When gaseous MgCl(NHtBu) (name: (tert-butylamido)chloromagnesium) is calculated with G0W0@ωB97X-D3(BJ)//ωB97X-D3(BJ) (remark: not checked against measurements), the binding energy of occupied level 14 (counted from the highest, with levels of like energy grouped) is 22.4 eV, the binding energy of occupied level 15 (counted from the highest, with levels of like energy grouped) is 22.9 eV, the binding energy of occupied level 16 (counted from the highest, with levels of like energy grouped) is 23.7 eV, the binding energy of occupied level 17 (counted from the highest, with levels of like energy grouped) is 23.8 eV and the binding energy of occupied level 18 (counted from the highest, with levels of like energy grouped) is 27.0 eV. When Os on Ti's site in tetragonal SrTiO3 [I4/mcm] (charge +1, spin 3/2, about C1 symmetry, nucleus: O with 1 Os at 1.93 Å, 1 Ti at 2.05 Å and 2 Sr at 2.66 to 2.76 Å, 1.93 Å from the atom with the most spin, mean of 2 alike) is calculated with PBEsol on HSE06 geometries (remark: some of the distortion may be the host's own), the isotropic ¹⁷O hyperfine coupling a is -0.69 MHz, the axial ¹⁷O hyperfine coupling b (A∥ = a + 2b) is 4.10 MHz, the quadrupole coupling eQVzz/h of ¹⁷O is -3.45 MHz and the net spin on the atom (in its Voronoi cell) is 0.171 electrons. We ran PBEsol + Kubo-Greenwood on random substitution of aluminum by silver in copper dialuminide [No. 140] (concentration 9% on the aluminum sublattice, 6.2 per 100 sites overall, frozen ions, orientationally averaged) and found that its residual resistivity is 16.9 μΩ cm and its residual resistivity per defect concentration is 2.7 μΩ cm per % of sites. We ran r²SCAN on a complex of an O vacancy and a Hf-for-La substitution (VO–HfLa) in hexagonal lanthana (lowest-energy configuration for each charge state) (remark: not checked against measurements) and found that its lowest principal value of the elastic dipole (positive if it expands the crystal) (charge +3, Fermi level at the valence band top) is -10.5 eV, its middle principal value of the elastic dipole (positive if it expands the crystal) (charge +3, Fermi level at the valence band top) is -10.2 eV and its highest principal value of the elastic dipole (positive if it expands the crystal) (charge +3, Fermi level at the valence band top) is 2.4 eV.